Computed values

Task: estimate the transition-state theory on r²SCAN+rVV10 result for a single Mo adatom on Cu(100) with Mg in a quarter of its top layer (remark: not checked against measurements; the adatom is metastable, as it's lower once it enters or rearranges the surface; the added element's arrangement is assumed).
Answer: rate per path of hopping in the easiest direction (25 °C) 4400 s⁻¹, rate per path of hopping in the easiest direction (100 °C) 260000 s⁻¹, rate per path of hopping in the easiest direction (250 °C) 2.7e+07 s⁻¹ and rate per path of hopping in the easiest direction (400 °C) 3.6e+08 s⁻¹

Task: estimate the transition-state theory on PBEsol with r²SCAN+rVV10's prefactor result for a single Ru atom adsorbed on a pseudomorphic Al single layer on Ru(0001) (remark: not checked against measurements; the added element's arrangement is assumed).
Answer: rate per path of hopping in the easiest direction (25 °C) 3.9e+06 s⁻¹, rate per path of hopping in the easiest direction (100 °C) 5.9e+07 s⁻¹, rate per path of hopping in the easiest direction (250 °C) 1.3e+09 s⁻¹ and rate per path of hopping in the easiest direction (400 °C) 7.4e+09 s⁻¹